| formula | case | functional | remark | log10 of the rate of crossing the barrier in s⁻¹ (from the gas at 1 Torr, per free site, 25 °C) | log10 of the rate of crossing the barrier in s⁻¹ (from the gas at 1 Torr, per free site, 250 °C) | log10 of the rate of crossing the barrier in s⁻¹ (from the gas at 1 Torr, per free site, 600 °C) | log10 of the rate constant of crossing the barrier in s⁻¹ (from the adsorbed state, 25 °C) | log10 of the rate constant of crossing the barrier in s⁻¹ (from the adsorbed state, 250 °C) |
|---|---|---|---|---|---|---|---|---|
| Si(100)-(2×1), with one H on each dimer atom | etch step (*Si)2(*SiH)SiH + HCl(g) → (*Si)(*SiH)SiHCl + *SiH (HCl breaking the Si-Si back bond; biaxially strained by +2%), 1.23 nm² cell | transition-state theory on HSE06-D3(BJ)//r2SCAN+rVV10 | r2SCAN+rVV10 missed its lab check on barriers | -15.3 | -7.4 | -3.0 | -9.8 | -0.5 |